Ac2 H4 S1 in #166, v_{Ac}^0, 49-atom cell, from the pure elements
functional: hybrid DFT (HSE06)
remark: doubtful: it includes the strain energy of another functional's geometry
ΔE_f: 9.06 eV

In6 Ni1 Rh5 in #10, (001) surface plane, 6.8 Å film
functional: optB88-vdW
average DOS within approximately ±0.2 eV of the Fermi level: 0.443 states/eV per atom

Mg7 O8 Zn1 in #8, v_{O}^0 (site 2 of 8), 32-atom cell
functional: hybrid DFT (HSE06)
average nearest-neighbor outward relaxation at the defect site: -0.066 Å
maximum host-atom displacement: 0.264 Å

Al1 Cu6 Y2 in #164
functional: optB88-vdW
average DOS within approximately ±0.4 eV of the Fermi level: 0.502 states/eV per atom

TlInTiF6 in Cm, neutral F vacancy (site 3 of 4), 36-atom cell
functional: hybrid DFT (HSE06)
calculated largest gap near E_F: 2.219 eV
calculated occupied-unoccupied gap: 0.843 eV
net spin magnetization integrated over the cell: 1 Bohr magnetons
maximum atom-resolved spin moment: 0.715 Bohr magnetons

K2Ti2O5 (potassium dititanate) in #12, N_{O} (next to 1 Ti), 1 in 20
functional: BEEF-vdW
remark: doubtful: it includes the strain energy of another functional's geometry
energy of substitution: 5.47 eV

Bi1 Ga1 In6 in #123, Mg_{In} (next to 4 Ga and 8 In), 1 in 24
functional: hybrid DFT (HSE06)
remark: doubtful: it includes the strain energy of another functional's geometry
energy of substitution: -0.22 eV

MgHN in Ama2, (110) surface, 8.8 Å film
functional: rev-vdW-DF2
remark: doubtful: it includes the strain energy of another functional's geometry
surface formation energy: 1.23 J m-2

Co3CuAl3 in Cm
functional: DFT (r2SCAN)
average DOS within approximately ±0.4 eV of the Fermi level: 0.571 states/eV per atom
spin polarisation near the Fermi level: -45.42 %
maximum atom-resolved spin moment: 2.005 Bohr magnetons

Ba5 La3 S8 in #166, Sr_{Ba} (site 2 of 3), 1 in 10
functional: DFT (PBEsol)
average DOS within approximately ±0.4 eV of the Fermi level: 0.333 states/eV per atom

stannite copper iron tin sulphide
functional: hybrid DFT (HSE06)
remark: not the ground state
net magnetic moment μ: 0.50 Bohr magnetons per atom

Al1 Nb2 Ru2 in #12
functional: HLE17
average DOS within approximately ±0.4 eV of the Fermi level: 0.887 states/eV per atom

Co10 La1 Zr1 in #47, H_{i}^0, 24-atom cell, from the pure elements
functional: DFT (r2SCAN)
remark: doubtful: it includes the strain energy of another functional's geometry
ΔE_f: 0.10 eV

Ta2Si (ditantalum silicide) in #140
functional: AM05
average DOS within approximately ±0.4 eV of the Fermi level: 0.588 states/eV per atom

K2 Mn1 Se2 in #72, Zn_{Mn}, 1 in 6
functional: PBEsol+DMFT
remark: not the ground state
maximum dynamically screened moment of a d shell in the paramagnetic state: 4.769 Bohr magnetons
max. instantaneous d moment: 4.793 Bohr magnetons

Cu2 Ge3 Sr3 in #63, (010) surface plane, 11.4 Å film
functional: hybrid DFT (HSE06)
work function φ: 3.10 eV